DFT results

When a Ga atom (neighbours O at 1.81, 1.89, 1.95 and 2.17 Å; H at 1.58 Å; nearest metal Zn at 2.88 Å; 1.58 Å from the defect) at interstitial H (charge -1; as H on metal; nearest metals Ga at 1.6 Å, Ga at 2.2 Å, In at 2.2 Å, Ga at 2.8 Å and Zn at 3.0 Å) in a-InGaZnO4 (cooling rate 270 K/ps) is calculated with LAK on r2SCAN geometries (remark: such values missed their lab check; a learned potential made the glass; usually not the lowest form at this charge), the ⁷¹Ga quadrupolar coupling constant C_Q is 15.7 MHz and the asymmetry parameter of the nuclear quadrupole interaction is 0.76.
When an adsorbed ruthenium cluster of 6 atoms on clean α-MoO3(010) (best structure from the search, no reaction with the substrate) is calculated with r2SCAN+rVV10 (remark: this method missed its lab check), the energy per atom to break the cluster up completely into isolated adatoms on the surface is 0.76 eV, the energy per atom relative to the bulk metal is 2.12 eV, the average energy per atom needed to remove all atoms of the cluster from the surface to vacuum as free atoms is 4.55 eV, the dissociation energy into adsorbed 4-atom and 2-atom clusters is 0.42 eV and the dissociation energy into adsorbed 3-atom and 3-atom clusters is 0.49 eV.
We ran r2SCAN-D4//ωB97X-D3(BJ) on gaseous InMe3(NH3) (name: amminetrimethylindium) (remark: not checked against measurements; the ion is at best metastable; a dipole-bound anion wouldn't show in this basis) and found that its adiabatic electron affinity (anion is a weakly bound complex of fragments) is -0.10 eV.
We ran B2GP-PLYP-D3(BJ)//ωB97X-D3(BJ) on gaseous Mo(CO)5(N2) (name: pentacarbonyl(dinitrogen)molybdenum) and found that its vertical ionization energy is 8.50 eV.
When splitting of CH3NCH* into co-products CH3N* and CH* on the (0001) face of cobalt is calculated with r2SCAN+rVV10//rev-vdW-DF2 (remark: the same calculation in rev-vdW-DF2 missed its lab check; the barrier may be too low, as DFT didn't follow the whole path), the intrinsic activation energy of the surface step, from the adsorbed reactant is 1.06 eV.
When an In atom (bonded to 6 O at 2.12 to 2.41 Å) in amorphous In-Ga-Zn oxide (In:Ga:Zn = 10:1:1) (defect-free, quenched sample 3) is calculated with r2SCAN with semicore states (remark: such values missed their lab check, which had only other elements; a learned potential made the glass), the C_Q (e²qQ/h) of ¹¹⁵In is -246 MHz.
When the reaction [C5H5N]H* + HfCl4 → [C5H5N]HfCl3* + HCl at a full inhibitor layer of pyridine (bound by pyridine + H* → C5H6N*; 1.4 per nm²), less one molecule per cell, on amorphous TiO2 with 4.1 OH per nm² (1.46 nm² cell, gas at 10 Pa) is calculated with transition-state theory on ωB97M-V//r2SCAN+rVV10 (remark: not checked against measurements; one patch of a glass that a learned potential made; with estimated vibrations), the common logarithm of the forward reaction rate coefficient (per second, from the adsorbed state) at 250 °C is -15.9.
We ran r2SCAN+rVV10 on the etch step (*CH2)2(*O)SiF + HF(g) → (*CH2)(*O)SiF2 + *CH3 (HF breaking the Si-C back bond; CH2 in place of two of the site's O neighbours) on hydroxylated α-cristobalite SiO2(101) with 4.9 single silanols per nm² (1.63 nm^2 surface supercell) and found that its new Si–F bond length in the product is 1.58 Å and its new C–H bond length in the product is 1.08 Å.